Simulation summary

Formula & Space group & Theory & Remark & Mixing energy relative to Cs$_5$ClI$_4$ and K$_5$ClI$_4$ in the Immm structure [meV/atom] \\
\hline
ordered Cs$_{0.2}$K$_{0.8}$Cl$_{0.2}$I$_{0.8}$ & #71 & revTPSS & doubtful: it includes the strain energy of another functional's geometry & 8.611 \\